DFT results

## (111)-oriented vacancy-ordered double perovskite Cs2HfCl6 surface, 17.9 Å thick layer
DFT-LDA results
remark: doubtful: it includes the strain energy of another functional's geometry
specific surface energy: 0.12 J m⁻²

## AgTaO3 in R-3c
r2SCAN meta-GGA results
calculated band gap: 1.86 eV

## Mo3S4SeTe in Cm, isolated sheet, 2-layer-thick film
optB86b-vdW results
remark: doubtful
ionization energy: 4.88 eV

## BaSrZr2O6 in I-42m, (100) surface, 8.8 Å film
GGA-PBE results
ionization energy: 5.73 eV